DFT results

gaseous Pt(CO)3(SMe2), name: tricarbonyl(dimethyl sulfide)platinum by ωB97X-D3(BJ) -> Hirshfeld charge on Pt 0.09 e, min. signed Hirshfeld charge on one CO ligand -0.09 e, highest Hirshfeld charge on any carbonyl ligand -0.07 e, total Hirshfeld charge on the Me₂S ligand 0.16 e